First-principles data

m-ZrO₂, vanadium incorporated on the Zr sublattice, charge -1, spin 1, about C1 symmetry, nucleus: Zr with 7 O at 2.08 to 2.27 Å, 3.42 Å from the atom with the most spin
functional: DD-PBE0 on HSE06 geometries
remark: hardly checked against measurements for such a metal; the isotropic part lacks core polarization
anisotropic component (A∥ − A_iso)/2 of the ⁹¹Zr hyperfine tensor: -0.28 MHz

HfZrO₄ (#7), Sr incorporated on the Hf sublattice next to an O-site vacancy, polar orthorhombic phase, Hf and Zr in alternate (001) planes, charge -1, spin 1/2, on the O site with 2 Hf and 1 Zr at a mean 2.11 Å, about C1 symmetry, nucleus: Zr with 7 O at 2.04 to 2.27 Å, 3.53 Å from the atom with the most spin
functional: PBEsol on HSE06 geometries
remark: the isotropic part lacks core polarization
anisotropic component (A∥ − A_iso)/2 of the ⁹¹Zr hyperfine tensor: -0.68 MHz